With PBEsol, we obtain for C at the Σ3 (112)[1-10] symmetric tilt grain boundary (coherent twin) in bcc W (solute concentration per unit boundary area: 1.36 nm⁻²) (remark: the same calculation in r2SCAN missed its lab check) an E_seg at the most stable site (reference: most stable site in bulk W, negative = bound) of -1.67 eV.